Relaxed structures from a DFT study of interstitial H near the interface of Al2O3 on Ge(001)

They can include metastable forms and reference structures, such as a clean host or a free molecule. Learned potentials proposed many of the starting structures, and made any amorphous part.

A periodic cell (Al52Ge96H5O90, charge +1), relaxed in HSE06:
243
Lattice="11.3521 0 0 0 11.3521 0 0.9681 0.4424 29.8057" pbc="T T T"
O 8.537 8.746 0.073
Ge 5.014 10.571 0.436
Ge 2.058 1.966 0.521
Ge 4.389 4.243 0.482
Ge 7.465 1.434 0.67
Ge 10.602 4.893 0.742
Ge 1.08 6.56 0.811
Ge 7.471 7.458 0.819
Ge 9.88 9.717 0.862
Ge 3.351 0.329 1.893
Ge 5.974 2.95 1.911
Ge 0.311 3.052 1.927
Ge 3.082 5.758 1.957
Ge 5.847 8.81 1.982
Ge 8.852 5.871 2.101
Ge 0.243 8.491 2.071
Ge 8.78 0.087 2.17
Ge 1.76 10.139 3.218
Ge 4.477 7.272 3.333
Ge 10.29 1.571 3.383
Ge 7.341 4.423 3.364
Ge 4.638 1.612 3.496
Ge 1.768 4.327 3.468
Ge 7.348 10.024 3.535
Ge 10.193 7.249 3.62
Ge 0.369 0.153 4.774
Ge 8.807 2.994 4.776
Ge 5.942 5.871 4.778
Ge 3.092 8.704 4.76
Ge 5.991 0.151 4.903
Ge 3.171 2.965 4.904
Ge 0.322 5.767 4.868
Ge 8.78 8.67 4.97
Ge 1.707 7.264 6.234
Ge 4.529 10.075 6.239
Ge 10.263 10.127 6.25
Ge 1.74 1.54 6.283
Ge 7.425 1.584 6.269
Ge 4.569 4.447 6.254
Ge 10.222 4.38 6.25
Ge 7.352 7.22 6.299
Ge 3.152 0.126 7.691
Ge 8.849 0.176 7.686
Ge 0.289 2.974 7.667
Ge 5.986 3.012 7.665
Ge 8.814 5.803 7.672
Ge 3.138 5.854 7.659
Ge 0.285 8.666 7.664
Ge 5.946 8.676 7.676
Ge 4.572 1.572 9.096
Ge 10.247 1.583 9.117
Ge 1.713 4.417 9.079
Ge 7.416 4.394 9.095
Ge 10.218 7.24 9.103
Ge 4.542 7.262 9.088
Ge 1.712 10.072 9.075
Ge 7.398 10.092 9.085
Ge 6.02 0.183 10.528
Ge 11.685 0.158 10.484
Ge 3.101 2.962 10.504
Ge 8.813 2.98 10.528
Ge 5.993 5.845 10.451
Ge 11.659 5.833 10.529
Ge 3.107 8.66 10.489
Ge 8.797 8.664 10.524
Ge 4.569 4.422 11.816
Ge 10.261 4.366 11.936
Ge 7.356 7.228 11.941
Ge 4.52 10.099 11.856
Ge 10.245 10.134 11.874
Ge 1.693 1.541 11.989
Ge 7.446 1.577 12.006
Ge 1.707 7.291 11.966
Ge 5.946 3.063 13.292
Ge 3.179 5.804 13.258
Ge 8.83 5.792 13.308
Ge 5.886 8.695 13.284
Ge 11.642 8.79 13.347
Ge 11.556 2.879 13.439
Ge 3.159 11.46 13.371
Ge 8.963 11.529 13.403
Ge 1.809 4.316 14.629
Ge 7.367 10.109 14.591
Ge 4.662 1.52 14.707
Ge 4.522 7.22 14.749
Ge 10.182 7.336 14.659
Ge 7.467 4.327 14.765
Ge 1.678 10.18 14.909
Ge 10.127 1.643 15.13
Ge 11.759 5.904 15.784
Ge 6.459 0.515 15.96
Ge 6.287 6.053 15.994
Ge 8.549 8.582 16.025
Ge 3.119 2.805 16.099
Ge 2.809 8.359 16.137
Ge 7.94 2.487 16.37
Ge 0.583 0.472 16.526
O 7.485 7.233 16.678
O 1.498 7.086 16.791
H 11.067 5.281 17.022
O 1.779 1.911 17.074
H 5.939 11.509 17.341
O 6.389 3.151 17.378
O 9.09 9.494 17.386
O 3.584 3.544 17.649
O 5.78 5.849 17.717
O 3.382 8.966 17.688
O 8.713 2.332 18.049
O 11.715 11.022 18.048
O 6.434 9.13 18.149
Al 5.257 4.219 18.401
Al 0.926 6.679 18.494
Al 6.594 7.335 18.538
Al 1.854 3.13 18.564
H 2.075 8.668 18.61
Al 4.781 9.156 18.718
O 1.688 5.089 18.779
Al 7.057 2.405 18.968
O 11.419 3.054 18.976
O 1.225 8.389 19.048
Al 8.329 9.359 18.973
O 5.794 1.262 19.196
O 10.756 6.219 19.329
O 8.13 7.579 19.386
Al 11.584 9.936 19.405
Al 9.867 2.208 19.524
O 5.083 7.674 19.605
O 6.598 3.933 19.737
O 4.37 4.786 19.827
O 10.066 9.139 19.825
O 4.449 10.396 19.924
Al 11.201 4.556 20.035
O 7.699 10.633 20.035
O 2.498 3.019 20.216
Al 6.025 11.296 20.213
O 8.126 1.866 20.335
Al 2.71 4.936 20.307
Al 9.757 7.424 20.338
O 10.289 0.644 20.521
O 9.766 3.724 20.666
O 1.36 10.685 20.688
O 2.921 6.616 21.027
Al 5.622 4.417 21.142
Al 3.111 10.494 21.116
O 1.068 4.956 21.259
Al 4.531 7.495 21.291
Al 8.526 11.646 21.356
Al 8.407 3.104 21.601
Al 11.623 0.454 21.673
O 5.637 6.113 21.717
O 11.166 7.364 21.697
O 8.771 6.966 21.815
Al 2.74 2.408 21.872
Al 1.39 6.587 21.927
O 3.464 0.664 22.012
O 3.513 8.995 22.007
O 6.285 11.534 21.976
O 4.565 3.292 22.063
O 6.244 8.496 22.112
O 0.98 1.904 22.313
O 7.267 4.211 22.321
Al 7.065 6.961 22.292
O 8.843 1.657 22.558
O 8.506 10.319 22.668
Al 4.93 0.606 23.057
Al 10.041 7.092 23.053
Al 6.771 9.843 23.121
O 11.29 10.885 23.155
O 2.583 3.252 23.496
O 1.723 6.672 23.577
Al 4.304 3.451 23.819
Al 3.863 9.067 23.77
O 5.124 10.374 23.84
O 7.404 6.429 23.95
Al 9.775 10.239 23.968
Al 0.908 2.692 24.057
Al 7.117 4.575 24.089
O 10.393 5.775 24.215
O 10.017 8.447 24.163
O 4.837 1.821 24.312
Al 8.882 1.827 24.281
O 10.309 2.888 24.407
O 4.438 7.583 24.367
O 7.384 2.754 24.533
O 5.311 4.767 24.519
O 2.6 10.02 24.64
Al 1.057 10.912 24.576
Al 12.132 5.917 24.727
O 7.137 9.101 24.832
O 9.036 11.553 24.972
O 1.328 1.234 25.05
O 0.875 4.234 25.18
Al 9.943 4.385 25.379
Al 4.899 6.335 25.437
Al 7.643 7.451 25.377
O 8.165 4.696 25.649
O 11.215 10.06 25.574
Al 10.72 8.252 25.934
Al 5.186 1.454 26.057
O 12.026 6.986 26.127
O 6.591 11.715 26.16
Al 7.319 3.22 26.296
Al 6.428 9.963 26.272
O 9.05 7.631 26.4
Al 3.248 10.15 26.372
O 3.724 0.583 26.465
O 6.339 6.874 26.466
O 2.76 3.104 26.676
O 3.761 5.878 26.713
Al 8.407 11.659 26.708
Al 2.126 1.445 26.768
O 8.541 2.129 26.846
O 5.689 2.955 26.804
O 4.88 9.599 26.936
Al 0.905 3.837 26.959
O 10.449 4.05 27.036
O 2.759 8.511 26.963
O 1.69 10.973 27.215
Al 2.142 6.843 27.269
O 7.924 9.951 27.31
Al 11.264 10.565 27.435
O 11.931 2.165 27.479
Al 3.434 4.367 27.63
O 10.711 8.9 27.644
O 9.983 11.732 27.568
Al 10.137 2.266 27.749
O 1.757 5.101 27.862
Al 8.985 8.657 27.938
Al 6.393 6.825 28.279
Al 3.879 8.614 28.432
O 6.229 5.199 28.883
O 8.001 7.462 28.899
H 5.545 10.512 28.893
O 2.588 1.366 28.997
O 2.552 7.325 28.972
Al 2.131 11.043 28.986
O 5.252 7.801 29.058
H 10.984 5.049 29.178
O 11.771 10.781 29.291
O 9.572 2.598 29.395
O 3.945 3.782 29.373
O 3.298 9.929 29.438
O 7.297 0.754 29.688

A periodic cell (Al52Ge96H5O90, net moment 1 μB), relaxed in HSE06:
243
Lattice="11.3521 0 0 0 11.3521 0 0.9681 0.4424 29.8057" pbc="T T T"
O 8.533 8.758 0.076
Ge 5.019 10.582 0.44
Ge 2.059 1.968 0.521
Ge 4.389 4.246 0.482
Ge 7.466 1.442 0.676
Ge 10.608 4.907 0.748
Ge 1.085 6.572 0.816
Ge 7.474 7.468 0.829
Ge 9.878 9.726 0.866
Ge 3.36 0.345 1.893
Ge 5.98 2.964 1.913
Ge 0.32 3.065 1.925
Ge 3.09 5.772 1.954
Ge 5.857 8.828 1.987
Ge 8.861 5.887 2.106
Ge 0.251 8.508 2.071
Ge 8.788 0.101 2.174
Ge 1.77 10.163 3.212
Ge 4.488 7.289 3.328
Ge 10.3 1.589 3.38
Ge 7.35 4.442 3.362
Ge 4.647 1.629 3.497
Ge 1.779 4.343 3.465
Ge 7.359 10.04 3.539
Ge 10.205 7.267 3.622
Ge 3.11 8.733 4.745
Ge 0.387 0.18 4.77
Ge 8.823 3.018 4.768
Ge 5.959 5.897 4.773
Ge 6.006 0.173 4.902
Ge 3.186 2.989 4.904
Ge 0.339 5.789 4.867
Ge 8.798 8.693 4.973
Ge 10.236 4.403 6.248
Ge 4.587 4.478 6.246
Ge 1.731 7.302 6.212
Ge 4.545 10.098 6.237
Ge 10.286 10.155 6.244
Ge 1.755 1.568 6.284
Ge 7.445 1.612 6.258
Ge 7.369 7.245 6.3
Ge 6.012 3.045 7.648
Ge 3.16 5.902 7.638
Ge 0.321 8.699 7.648
Ge 3.173 0.156 7.687
Ge 8.875 0.212 7.672
Ge 0.308 3.008 7.67
Ge 8.837 5.833 7.672
Ge 5.969 8.708 7.676
Ge 4.596 1.615 9.076
Ge 10.267 1.611 9.118
Ge 7.437 4.42 9.09
Ge 1.733 4.482 9.054
Ge 4.562 7.295 9.085
Ge 10.261 7.277 9.08
Ge 1.738 10.102 9.074
Ge 7.434 10.131 9.071
Ge 6.018 5.876 10.443
Ge 0.359 0.19 10.484
Ge 6.051 0.229 10.501
Ge 3.126 3.028 10.457
Ge 8.838 3.016 10.531
Ge 11.688 5.882 10.53
Ge 3.136 8.696 10.493
Ge 8.865 8.713 10.493
Ge 4.583 4.46 11.811
Ge 4.565 10.154 11.83
Ge 1.731 1.611 11.934
Ge 10.29 4.405 11.937
Ge 7.437 7.263 11.873
Ge 10.298 10.158 11.899
Ge 7.464 1.609 12.005
Ge 1.726 7.342 11.98
Ge 5.994 8.732 13.181
Ge 5.961 3.101 13.291
Ge 3.202 5.849 13.256
Ge 8.857 5.836 13.305
Ge 3.17 11.523 13.31
Ge 8.991 0.213 13.402
Ge 11.594 2.908 13.421
Ge 11.699 8.842 13.413
Ge 1.815 4.365 14.624
Ge 4.632 7.3 14.602
Ge 7.402 10.131 14.578
Ge 4.654 1.558 14.687
Ge 10.215 7.355 14.681
Ge 7.476 4.37 14.767
Ge 1.791 10.235 14.934
Ge 10.13 1.694 15.125
H 3.757 8.214 15.45
Ge 11.665 5.806 15.83
Ge 6.446 0.531 15.928
Ge 6.272 6.099 15.964
Ge 8.559 8.594 16.034
Ge 3.103 2.839 16.092
Ge 7.926 2.501 16.364
Ge 0.589 0.496 16.482
O 7.47 7.259 16.686
H 10.854 4.997 16.87
O 1.349 6.845 16.949
O 1.756 1.941 17.067
Ge 1.808 8.773 17.106
H 5.94 11.492 17.305
O 6.363 3.144 17.379
O 9.074 9.487 17.42
O 3.467 8.973 17.597
O 3.559 3.557 17.658
O 5.756 5.852 17.689
O 11.744 10.998 18.015
O 8.681 2.315 18.058
O 6.427 9.132 18.208
Al 5.228 4.228 18.386
Al 6.565 7.325 18.533
Al 1.82 3.085 18.58
Al 0.859 6.613 18.637
Al 4.74 9.138 18.716
O 1.588 4.991 18.885
O 1.098 8.387 18.876
Al 7.018 2.391 18.964
O 11.394 2.966 19.023
Al 8.274 9.336 18.989
O 5.759 1.246 19.209
O 10.69 6.138 19.418
O 8.095 7.546 19.403
Al 11.539 9.891 19.384
Al 9.825 2.171 19.532
O 5.053 7.646 19.604
O 6.571 3.926 19.738
O 4.337 4.771 19.831
O 10.013 9.123 19.869
O 4.427 10.371 19.948
Al 11.199 4.478 20.083
O 7.668 10.617 20.059
O 2.487 2.957 20.231
Al 5.994 11.274 20.217
O 8.083 1.843 20.341
Al 2.683 4.863 20.35
Al 9.708 7.397 20.354
O 10.246 0.61 20.532
O 9.744 3.675 20.697
O 1.32 10.641 20.686
O 2.859 6.579 21.013
Al 5.592 4.402 21.139
Al 3.074 10.45 21.107
O 1.047 4.881 21.346
Al 4.475 7.457 21.265
Al 8.499 11.623 21.359
Al 8.366 3.077 21.604
Al 11.591 0.412 21.667
O 5.593 6.096 21.733
O 11.153 7.334 21.727
O 8.739 6.95 21.842
Al 2.705 2.356 21.886
O 3.424 0.619 22.028
Al 1.359 6.533 21.964
O 3.479 8.952 22.01
O 6.251 11.507 21.991
O 4.531 3.282 22.066
O 6.223 8.484 22.125
O 0.947 1.862 22.322
O 7.234 4.191 22.33
Al 7.026 6.948 22.302
O 8.802 1.633 22.566
O 8.48 10.304 22.683
Al 4.894 0.572 23.064
Al 10.015 7.076 23.067
Al 6.745 9.832 23.122
O 11.262 10.856 23.161
O 2.559 3.207 23.507
O 1.73 6.64 23.604
Al 4.279 3.43 23.819
Al 3.842 9.037 23.768
O 5.096 10.348 23.858
O 7.368 6.41 23.963
Al 9.747 10.22 23.974
Al 0.878 2.665 24.056
Al 7.092 4.555 24.096
O 10.375 5.762 24.232
O 9.993 8.43 24.178
O 4.821 1.8 24.309
Al 8.857 1.807 24.283
O 10.285 2.867 24.412
O 4.422 7.567 24.388
O 7.364 2.736 24.549
O 5.286 4.742 24.53
O 2.578 9.998 24.638
Al 1.035 10.889 24.573
Al 12.115 5.897 24.743
O 7.122 9.09 24.842
O 9.021 11.539 24.985
O 1.302 1.21 25.054
O 0.853 4.211 25.183
Al 9.925 4.366 25.384
Al 4.889 6.315 25.445
Al 7.626 7.44 25.382
O 11.203 10.041 25.585
O 8.148 4.679 25.656
Al 10.704 8.237 25.944
Al 5.172 1.442 26.054
O 12.009 6.97 26.14
O 6.576 11.704 26.166
Al 7.302 3.206 26.308
Al 6.413 9.952 26.276
O 9.032 7.621 26.412
Al 3.233 10.135 26.366
O 3.709 0.569 26.457
O 6.327 6.86 26.476
O 2.746 3.088 26.675
O 3.751 5.862 26.722
Al 8.392 11.648 26.719
Al 2.111 1.43 26.76
O 5.67 2.94 26.811
O 8.521 2.116 26.867
O 4.866 9.591 26.945
Al 0.892 3.821 26.961
O 10.435 4.033 27.039
O 2.748 8.497 26.96
O 1.683 10.961 27.217
Al 2.134 6.829 27.272
O 7.908 9.943 27.32
Al 11.256 10.553 27.44
O 11.921 2.149 27.481
Al 3.424 4.35 27.63
O 9.973 11.72 27.573
O 10.7 8.888 27.653
Al 10.127 2.253 27.755
O 1.746 5.085 27.861
Al 8.973 8.653 27.947
Al 6.391 6.82 28.286
Al 3.875 8.607 28.427
O 6.237 5.191 28.883
O 7.996 7.462 28.912
H 5.539 10.52 28.901
O 2.586 1.361 29.002
O 2.55 7.315 28.97
Al 2.129 11.039 28.987
O 5.245 7.793 29.059
H 10.989 5.069 29.183
O 11.767 10.78 29.289
O 9.578 2.597 29.401
O 3.945 3.781 29.368
O 3.291 9.919 29.434
O 7.302 0.763 29.684

A periodic cell (Al52Ge96H5O90, net moment 1 μB), relaxed in HSE06:
243
Lattice="11.3521 0 0 0 11.3521 0 0.9681 0.4424 29.8057" pbc="T T T"
O 8.532 8.759 0.073
Ge 5.023 10.583 0.441
Ge 2.058 1.967 0.518
Ge 4.389 4.247 0.482
Ge 7.465 1.444 0.676
Ge 10.611 4.91 0.75
Ge 1.088 6.576 0.817
Ge 7.476 7.468 0.832
Ge 9.877 9.727 0.866
Ge 3.363 0.347 1.891
Ge 5.983 2.968 1.912
Ge 0.324 3.067 1.925
Ge 3.094 5.777 1.954
Ge 5.861 8.831 1.989
Ge 8.866 5.891 2.108
Ge 0.254 8.512 2.07
Ge 8.791 0.105 2.172
Ge 1.775 10.166 3.21
Ge 4.492 7.294 3.33
Ge 10.305 1.593 3.379
Ge 7.355 4.445 3.361
Ge 4.65 1.633 3.495
Ge 1.784 4.346 3.464
Ge 7.365 10.045 3.539
Ge 10.209 7.271 3.623
Ge 3.116 8.741 4.746
Ge 0.395 0.185 4.767
Ge 8.83 3.025 4.768
Ge 5.966 5.903 4.772
Ge 6.011 0.18 4.9
Ge 3.193 2.996 4.904
Ge 0.346 5.794 4.866
Ge 8.805 8.7 4.973
Ge 10.244 4.41 6.248
Ge 4.594 4.485 6.245
Ge 1.736 7.309 6.209
Ge 4.553 10.107 6.238
Ge 10.296 10.161 6.241
Ge 1.763 1.574 6.281
Ge 7.451 1.619 6.254
Ge 7.376 7.251 6.299
Ge 6.023 3.054 7.647
Ge 3.172 5.916 7.634
Ge 0.326 8.704 7.648
Ge 3.184 0.17 7.689
Ge 8.886 0.221 7.664
Ge 0.321 3.016 7.667
Ge 8.846 5.841 7.673
Ge 5.979 8.716 7.675
Ge 1.745 4.496 9.046
Ge 4.61 1.63 9.079
Ge 10.273 1.623 9.111
Ge 7.443 4.432 9.091
Ge 4.57 7.308 9.086
Ge 10.268 7.283 9.087
Ge 1.749 10.108 9.066
Ge 7.451 10.138 9.062
Ge 6.027 5.89 10.447
Ge 0.366 0.196 10.469
Ge 6.071 0.235 10.49
Ge 8.851 3.03 10.528
Ge 3.157 3.073 10.456
Ge 0.353 5.89 10.53
Ge 3.144 8.71 10.496
Ge 8.866 8.718 10.499
Ge 4.591 4.506 11.845
Ge 4.606 10.15 11.821
Ge 1.738 1.649 11.883
Ge 10.302 4.418 11.936
Ge 7.421 7.285 11.889
Ge 10.316 10.159 11.891
Ge 7.48 1.618 11.996
Ge 1.757 7.329 11.982
Ge 3.219 0.246 13.226
Ge 5.93 8.682 13.243
Ge 5.994 3.127 13.285
Ge 3.273 5.94 13.333
Ge 8.865 5.859 13.298
Ge 9.005 0.213 13.389
Ge 11.623 2.918 13.406
Ge 11.741 8.851 13.395
Ge 7.397 10.13 14.54
Ge 1.831 4.396 14.603
Ge 4.671 1.592 14.673
Ge 10.228 7.378 14.674
Ge 7.458 4.432 14.774
Ge 4.403 7.567 14.825
Ge 1.919 10.278 14.813
Ge 10.156 1.695 15.099
Ge 11.61 5.758 15.818
Ge 6.458 0.533 15.899
Ge 6.181 6.194 15.905
Ge 8.55 8.608 16.019
Ge 3.105 2.864 16.079
Ge 7.892 2.535 16.364
Ge 0.658 0.478 16.458
H 3.837 8.81 16.628
O 7.457 7.274 16.67
H 10.774 4.927 16.817
O 1.254 6.794 16.983
Ge 1.49 8.74 17.049
O 1.779 1.931 17.072
H 5.953 11.496 17.278
O 6.35 3.138 17.382
O 9.067 9.491 17.419
O 3.458 9.001 17.519
O 3.558 3.565 17.659
O 5.756 5.858 17.672
O 11.816 10.925 17.987
O 8.669 2.312 18.052
O 6.402 9.127 18.193
Al 5.228 4.244 18.374
Al 6.573 7.313 18.492
Al 1.832 3.07 18.581
Al 0.863 6.582 18.685
Al 4.749 9.138 18.745
O 1.587 4.967 18.907
O 1.122 8.366 18.91
Al 7.006 2.383 18.961
O 11.399 2.942 19.029
Al 8.283 9.332 18.987
O 5.745 1.241 19.21
O 10.685 6.114 19.439
O 8.085 7.547 19.396
Al 11.548 9.888 19.411
Al 9.815 2.163 19.52
O 5.019 7.64 19.592
O 6.573 3.921 19.735
O 4.338 4.769 19.831
O 10.018 9.109 19.865
O 4.395 10.373 19.936
Al 11.204 4.45 20.095
O 7.656 10.603 20.056
O 2.493 2.94 20.236
Al 5.986 11.274 20.219
O 8.075 1.828 20.337
Al 2.688 4.84 20.364
Al 9.702 7.382 20.354
O 10.244 0.591 20.518
O 9.74 3.655 20.695
O 1.315 10.64 20.701
O 2.849 6.565 21.016
Al 5.592 4.396 21.135
Al 3.063 10.448 21.127
Al 4.465 7.444 21.267
O 1.047 4.86 21.361
Al 8.492 11.612 21.357
Al 8.359 3.064 21.6
Al 11.578 0.416 21.674
O 5.591 6.092 21.726
O 11.153 7.324 21.73
O 8.735 6.946 21.839
Al 2.703 2.349 21.894
O 3.422 0.613 22.038
Al 1.354 6.514 21.974
O 3.476 8.945 22.011
O 6.242 11.5 21.988
O 4.525 3.284 22.067
O 6.218 8.48 22.115
O 0.942 1.862 22.324
O 7.231 4.183 22.326
Al 7.022 6.944 22.299
O 8.803 1.622 22.562
O 8.475 10.295 22.68
Al 4.894 0.565 23.071
Al 10.01 7.07 23.067
Al 6.742 9.82 23.124
O 11.256 10.855 23.163
O 2.558 3.199 23.513
O 1.734 6.632 23.61
Al 4.279 3.426 23.823
Al 3.837 9.029 23.773
O 5.094 10.339 23.856
O 7.369 6.407 23.959
Al 9.742 10.214 23.975
Al 0.875 2.663 24.062
Al 7.091 4.551 24.093
O 10.374 5.756 24.23
O 9.989 8.425 24.177
O 4.823 1.797 24.31
Al 8.855 1.802 24.281
O 10.283 2.863 24.407
O 4.423 7.556 24.379
O 7.364 2.733 24.542
O 5.287 4.739 24.529
O 2.574 9.995 24.636
Al 1.031 10.887 24.578
Al 12.112 5.894 24.747
O 7.121 9.083 24.839
O 9.016 11.533 24.982
O 1.299 1.208 25.056
O 0.849 4.207 25.184
Al 9.923 4.361 25.382
Al 4.888 6.311 25.446
Al 7.627 7.433 25.382
O 11.196 10.037 25.583
O 8.146 4.676 25.651
Al 10.701 8.234 25.946
Al 5.172 1.437 26.057
O 12.004 6.968 26.14
O 6.575 11.698 26.164
Al 7.302 3.202 26.304
Al 6.413 9.946 26.276
O 9.03 7.617 26.412
Al 3.23 10.134 26.368
O 3.707 0.567 26.455
O 6.327 6.855 26.473
O 2.745 3.088 26.676
O 3.748 5.86 26.719
Al 8.391 11.644 26.719
Al 2.11 1.429 26.767
O 5.672 2.935 26.807
O 8.523 2.112 26.856
O 4.863 9.585 26.935
Al 0.889 3.819 26.963
O 10.432 4.031 27.037
O 2.745 8.493 26.955
O 1.68 10.959 27.214
Al 2.13 6.828 27.274
O 7.908 9.938 27.317
Al 11.254 10.55 27.443
O 11.918 2.148 27.481
Al 3.419 4.351 27.634
O 9.971 11.717 27.57
O 10.699 8.884 27.653
Al 10.125 2.251 27.753
O 1.742 5.085 27.859
Al 8.973 8.651 27.952
Al 6.393 6.817 28.285
Al 3.873 8.603 28.423
O 6.234 5.188 28.877
O 7.996 7.458 28.913
H 5.542 10.518 28.903
O 2.585 1.361 28.994
O 2.551 7.314 28.968
Al 2.127 11.038 28.987
O 5.247 7.793 29.052
H 10.992 5.074 29.185
O 11.766 10.779 29.287
O 9.572 2.599 29.395
O 3.943 3.782 29.366
O 3.293 9.92 29.424
O 7.303 0.764 29.68
